{"compound": "RbTcH2Br8", "space_group": "C2/m", "method": "r2SCAN+rVV10", "μ_0M_s [T]": 0.070, "degree of spin polarisation at the Fermi energy [%]": 72}
{"compound": "HfTiFe4", "space_group": "P-3m1", "method": "DFT (r2SCAN)", "μ_0M_s [T]": 0.99, "degree of spin polarisation at the Fermi energy [%]": -5}
{"compound": "Rb2IrBr5Cl", "space_group": "I4mm", "method": "r2SCAN+rVV10", "μ_0M_s [T]": 0.044, "degree of spin polarisation at the Fermi energy [%]": -100}
{"compound": "MgRh5", "space_group": "Cm", "method": "DFT (r2SCAN)", "μ_0M_s [T]": 0.087, "degree of spin polarisation at the Fermi energy [%]": 5}
{"compound": "NaCa6TiSi4O16(O2)", "space_group": "P-1", "method": "DFT (r2SCAN)", "μ_0M_s [T]": 0.030}
{"compound": "Pd12PtAu3", "space_group": "P4/mmm", "method": "DFT (r2SCAN)", "μ_0M_s [T]": 0.21, "degree of spin polarisation at the Fermi energy [%]": -56}
{"compound": "Co2Pd", "space_group": "I4/mmm", "method": "DFT (r2SCAN)", "μ_0M_s [T]": 1.33, "degree of spin polarisation at the Fermi energy [%]": -66}
{"compound": "Tl2IrBr2Cl4", "space_group": "C2/m", "method": "r2SCAN+rVV10", "μ_0M_s [T]": 0.050, "degree of spin polarisation at the Fermi energy [%]": -98}
{"compound": "CsPtGa", "space_group": "Cmme", "method": "r2SCAN+rVV10", "μ_0M_s [T]": 0.019, "degree of spin polarisation at the Fermi energy [%]": 8}
{"compound": "Fe3Ni3Rh2", "space_group": "Pmmm", "method": "DFT (r2SCAN)", "μ_0M_s [T]": 1.57, "degree of spin polarisation at the Fermi energy [%]": -52}
{"compound": "Rb3ZnF6", "space_group": "I4/m", "method": "DFT (r2SCAN)", "μ_0M_s [T]": 0.065, "degree of spin polarisation at the Fermi energy [%]": -100}
{"compound": "MgMn2(PO4)2F2", "space_group": "P1", "method": "r2SCAN+U", "μ_0M_s [T]": 0.53}
{"compound": "Cs2AmF8", "space_group": "I4/mmm", "method": "DFT (r2SCAN)", "μ_0M_s [T]": 0.13}
{"compound": "YScAl", "space_group": "P-62m", "method": "DFT (r2SCAN)", "μ_0M_s [T]": 0.23, "degree of spin polarisation at the Fermi energy [%]": 42}
{"compound": "MgMn2Te4", "space_group": "Fd-3m", "method": "r2SCAN+rVV10", "μ_0M_s [T]": 0.47, "degree of spin polarisation at the Fermi energy [%]": 100}
{"compound": "Fe2Co2NiIrGa2", "space_group": "P-4m2", "method": "DFT (r2SCAN)", "μ_0M_s [T]": 1.25, "degree of spin polarisation at the Fermi energy [%]": -11}
{"compound": "Ba7Sr2", "space_group": "P-62m", "method": "DFT (r2SCAN)", "μ_0M_s [T]": 0.004}
{"compound": "K2CrPu3O12", "space_group": "Cm", "method": "r2SCAN+U", "μ_0M_s [T]": 0.30}
{"compound": "Cs3Na2NpCl9", "space_group": "P-3m1", "method": "r2SCAN+rVV10", "μ_0M_s [T]": 0.076}
{"compound": "FePd4Cu5", "space_group": "P4/mmm", "method": "DFT (r2SCAN)", "μ_0M_s [T]": 0.31, "degree of spin polarisation at the Fermi energy [%]": -33}
{"compound": "K2CeYSe4", "space_group": "P2/m", "method": "r2SCAN+rVV10", "μ_0M_s [T]": 0.049}
{"compound": "La6Si2Sb", "space_group": "Immm", "method": "DFT (r2SCAN)", "μ_0M_s [T]": 0.10, "degree of spin polarisation at the Fermi energy [%]": 26}
{"compound": "CuP4O11", "space_group": "P-1", "method": "DFT (r2SCAN)", "μ_0M_s [T]": 0.059}
{"compound": "FeTaTe2", "space_group": "P21/c", "method": "r2SCAN+rVV10", "μ_0M_s [T]": 0.25, "degree of spin polarisation at the Fermi energy [%]": 50}